formula  case  method  remark  result
a-Al2O3 with an OH site density of 7.2 sites/nm²  reaction [C5H7O2]* + WCl5 → Cl* + [C5H7O2]WCl4* at a full inhibitor layer of acetylacetone (enol) (bound by Hacac + OH* → C5H7O2* + H2O; 3.6 per nm²), less one molecule per cell,, in-plane cell area 1.11 nm², pressure of the gas 10 Pa  transition-state theory on HSE06-D3(BJ)//r²SCAN+rVV10  not checked against measurements; a surface atom is drawn up, over an unknown barrier; from a constrained structure, not a true saddle; includes a rearrangement of the surface; one patch of a glass that a learned potential made; the product can fall back, so it assumes a further step that takes 1 s; the slab has a lower form; with estimated vibrations  log10 of the net rate per site in s⁻¹, ignoring competing reactions (250 °C) 0.5; log10 of the net rate per site in s⁻¹, ignoring competing reactions (400 °C) -2.7; log10 of the net rate per site in s⁻¹, ignoring competing reactions (550 °C) -4.8
a-HfO2 with an OH site density of 6.7 sites/nm²  reaction Hf(NEtMe)4 → HfC12H32N4(H)* (in which the surface's O-H bond parts, with what it took from the surface in brackets; Hf(NEtMe)4 = tetrakis(ethylmethylamido)hafnium) at a full inhibitor layer of trimethoxy(propyl)silane (bound by Si(nPr)(OMe)3 + H* → SiC5H13O2* + CH4O; 2.5 per nm²), less one molecule per cell,, in-plane cell area 1.19 nm², pressure of the gas 10 Pa  transition-state theory on HSE06-D3(BJ)//r²SCAN+rVV10  not checked against measurements; crowded by its periodic images; one patch of a glass that a learned potential made; the product can fall back, so it assumes a further step that takes 1 s; with estimated vibrations  log10 of the net rate per site in s⁻¹, ignoring competing reactions (150 °C) -10.5; log10 of the net rate per site in s⁻¹, ignoring competing reactions (250 °C) -12.0; log10 of the net rate per site in s⁻¹, ignoring competing reactions (350 °C) -13.0
a-SiO2 with an OH site density of 4.1 sites/nm²  reaction [C6H5O]* + Ru(tmm)(CO)3 → [C6H5O]Ru(tmm)(CO)2* + CO (Ru(tmm)(CO)3 = tricarbonyl(trimethylenemethane)ruthenium) at a full inhibitor layer of phenol (bound by phenol + OH* → C6H5O* + H2O; 4.1 per nm²), in-plane cell area 1.45 nm², pressure of the gas 10 Pa  transition-state theory on ωB97M-V//r²SCAN+rVV10  not checked against measurements; from a constrained structure, not a true saddle; one patch of a glass that a learned potential made; the final products' energy is unknown; the slab has a lower form; with estimated vibrations  log10 of the net rate per site in s⁻¹, ignoring competing reactions (150 °C) -47.7; log10 of the net rate per site in s⁻¹, ignoring competing reactions (250 °C) -38.9; log10 of the net rate per site in s⁻¹, ignoring competing reactions (350 °C) -32.9
bare TiN(100)  reaction [C6H5S]* + Mo(CO)6 → [C6H5S]Mo(CO)5* + CO at a full inhibitor layer of benzenethiol (bound by PhSH → C6H5S* + ½ H2; 2.8 per nm²), less one molecule per cell,, 1.78 nm² cell, gas at 10 Pa  transition-state theory on r²SCAN+rVV10  not checked against measurements; its electronic state is in doubt; with estimated vibrations  log10 of the net rate per site in s⁻¹, ignoring competing reactions (150 °C) -5.8; log10 of the net rate per site in s⁻¹, ignoring competing reactions (250 °C) -5.1; log10 of the net rate per site in s⁻¹, ignoring competing reactions (350 °C) -4.6
bare NiAl(110) surface  reaction Hf(OtBu)4 → C16H35HfO4* + H* (by C-H scission; Hf(OtBu)4 = tetrakis(tert-butoxo)hafnium), in-plane cell area 0.92 nm², pressure of the gas 10 Pa  transition-state theory on r²SCAN+rVV10  this method missed its lab check on sticking probabilities; assumes that the H is carried off; crowded by its periodic images  log10 of the net rate per site in s⁻¹, ignoring competing reactions (150 °C) 3.7; log10 of the net rate per site in s⁻¹, ignoring competing reactions (250 °C) 3.3; log10 of the net rate per site in s⁻¹, ignoring competing reactions (350 °C) 1.7; log10 of the net rate per site in s⁻¹, ignoring competing reactions (450 °C) 0.4
amorphous Si3N4 with 4.3 NH2 and 4.3 NH per nm²  reaction [C2H3O2]* + MoCp2H2 → H* + [C2H3O2]MoH(C5H5)2 (MoCp2H2 = bis(cyclopentadienyl)dihydridomolybdenum) at a full inhibitor layer of acetic acid (bound by AcOH + NH2* → C2H3O2* + NH3; 4.3 per nm²), less one molecule per cell,, 1.16 nm² cell, gas at 10 Pa  transition-state theory on ωB97M-V//r²SCAN+rVV10  not checked against measurements; a higher saddle may lie on the way; an unconfirmed saddle; its edge-sharing tetrahedra may be unusually reactive; one patch of a glass that a learned potential made; the slab has a lower form; with estimated vibrations  log10 of the net rate per site in s⁻¹, ignoring competing reactions (150 °C) -27.8; log10 of the net rate per site in s⁻¹, ignoring competing reactions (250 °C) -22.8; log10 of the net rate per site in s⁻¹, ignoring competing reactions (350 °C) -19.4
a-InGaZnO4 with an OH site density of 6.9 sites/nm²  reaction O-H* + Ru(PhEt)(Et-chd) → O-Ru(Et-chd)(PhEt·H)* (Ru(PhEt)(Et-chd) = (1-ethyl-1,4-cyclohexadiene)(ethylbenzene)ruthenium), in-plane cell area 1.16 nm², pressure of the gas 10 Pa  transition-state theory on HSE06-D3(BJ)//r²SCAN+rVV10  r2SCAN+rVV10 missed its lab check on sticking probabilities; a higher saddle may lie on the way; a lower path may exist; an unconfirmed saddle; crowded by its periodic images; from a constrained structure, not a true saddle; one patch of a glass that a learned potential made; the product can fall back, so it assumes a further step that takes 1 s; the slab has a lower form; with estimated vibrations  log10 of the net rate per site in s⁻¹, ignoring competing reactions (150 °C) -12.8; log10 of the net rate per site in s⁻¹, ignoring competing reactions (250 °C) -13.1; log10 of the net rate per site in s⁻¹, ignoring competing reactions (350 °C) -13.6; log10 of the net rate per site in s⁻¹, ignoring competing reactions (450 °C) -14.0
W(110)-(2×1)-O (0.5 ML, threefold hollow sites)  reaction Ru(tmm)(CO)3 → Ru(CO)3* + tmm* (Ru(tmm)(CO)3 = tricarbonyl(trimethylenemethane)ruthenium), in-plane cell area 1.13 nm², pressure of the gas 10 Pa  transition-state theory on optB88-vdW//r²SCAN+rVV10  r2SCAN+rVV10 missed its lab check on sticking probabilities; a bond of the adsorbed molecule is much longer than in the gas; a lower, reacted state exists; a structure isn't fully relaxed; the saddle covers only part of the step; the saddle may be that of another motion; with estimated vibrations  log10 of the net rate per site in s⁻¹, ignoring competing reactions (150 °C) -4.2; log10 of the net rate per site in s⁻¹, ignoring competing reactions (250 °C) -3.9; log10 of the net rate per site in s⁻¹, ignoring competing reactions (350 °C) -3.7; log10 of the net rate per site in s⁻¹, ignoring competing reactions (450 °C) -3.5